{"formula": "GaInPtYb", "sg": "Cmc21", "xc": "DFT-r2SCAN", "compression modulus [GPa]": 88}